Calculated properties

intermetallic Fe$_8$Pt$_6$CoPd (#2), external pressure of 20 GPa
functional: DFT-PBEsol
volume per atom: 12.1 Å³ per atom

intermetallic Ag$_7$In (#69)
functional: DFT-HSE06
volume per atom: 18.2 Å³ per atom